Computed values

- PtSr4 in #64: r2SCAN+rVV10 volume-normalised absorption cross-section of a small spherical particle in water over 400–700 nm 60 μm²/μm³, volume-normalised absorption cross-section of a small spherical particle in water over 700–1350 nm 7.6 μm²/μm³
- IrRu5Ti6 in #71: r2SCAN volume-normalised absorption cross-section of a small spherical particle in water over 400–700 nm 6.6 μm²/μm³, volume-normalised absorption cross-section of a small spherical particle in water over 700–1350 nm 3.1 μm²/μm³
- neptunium in #62: r2SCAN volume-normalised absorption cross-section of a small spherical particle in water over 400–700 nm 7.5 μm²/μm³, volume-normalised absorption cross-section of a small spherical particle in water over 700–1350 nm 2.3 μm²/μm³
- AgMg3Sc in #12: r2SCAN volume-normalised absorption cross-section of a small spherical particle in water over 400–700 nm 18 μm²/μm³, volume-normalised absorption cross-section of a small spherical particle in water over 700–1350 nm 4.9 μm²/μm³
- GaIr2LaCa in #44: r2SCAN volume-normalised absorption cross-section of a small spherical particle in water over 400–700 nm 15 μm²/μm³, volume-normalised absorption cross-section of a small spherical particle in water over 700–1350 nm 5.3 μm²/μm³
- Pd2Mg8Si in #12: r2SCAN volume-normalised absorption cross-section of a small spherical particle in water over 400–700 nm 14 μm²/μm³, volume-normalised absorption cross-section of a small spherical particle in water over 700–1350 nm 4.1 μm²/μm³
- IrRh2La6Te3 in #12: r2SCAN+rVV10 volume-normalised absorption cross-section of a small spherical particle in water over 400–700 nm 10 μm²/μm³, volume-normalised absorption cross-section of a small spherical particle in water over 700–1350 nm 7.0 μm²/μm³
- NiSc6P2 in #189: r2SCAN volume-normalised absorption cross-section of a small spherical particle in water over 400–700 nm 18 μm²/μm³, volume-normalised absorption cross-section of a small spherical particle in water over 700–1350 nm 6.0 μm²/μm³
- PtCoMn2N in #123: r2SCAN volume-normalised absorption cross-section of a small spherical particle in water over 400–700 nm 13 μm²/μm³, volume-normalised absorption cross-section of a small spherical particle in water over 700–1350 nm 4.2 μm²/μm³
- Sn3Nb12As in #47: r2SCAN volume-normalised absorption cross-section of a small spherical particle in water over 400–700 nm 11 μm²/μm³, volume-normalised absorption cross-section of a small spherical particle in water over 700–1350 nm 4.0 μm²/μm³
- ordered MoAs0.5P0.5 in #44: r2SCAN volume-normalised absorption cross-section of a small spherical particle in water over 400–700 nm 12 μm²/μm³, volume-normalised absorption cross-section of a small spherical particle in water over 700–1350 nm 5.7 μm²/μm³
- MnPt5Si in P4/mmm: r2SCAN volume-normalised absorption cross-section of a small spherical particle in water over 400–700 nm 12 μm²/μm³, volume-normalised absorption cross-section of a small spherical particle in water over 700–1350 nm 5.2 μm²/μm³
- Ta2Tl2O7 in #227: r2SCAN volume-normalised absorption cross-section of a small spherical particle in water over 400–700 nm 2.0 μm²/μm³, volume-normalised absorption cross-section of a small spherical particle in water over 700–1350 nm 14 μm²/μm³
- ZrLa3 in #139: r2SCAN volume-normalised absorption cross-section of a small spherical particle in water over 400–700 nm 12 μm²/μm³, volume-normalised absorption cross-section of a small spherical particle in water over 700–1350 nm 3.0 μm²/μm³
- Ga6Ir4Y in #187: r2SCAN volume-normalised absorption cross-section of a small spherical particle in water over 400–700 nm 16 μm²/μm³, volume-normalised absorption cross-section of a small spherical particle in water over 700–1350 nm 5.0 μm²/μm³
- Bi2Sn3PtCa3 in #189: r2SCAN+rVV10 volume-normalised absorption cross-section of a small spherical particle in water over 400–700 nm 15 μm²/μm³, volume-normalised absorption cross-section of a small spherical particle in water over 700–1350 nm 7.5 μm²/μm³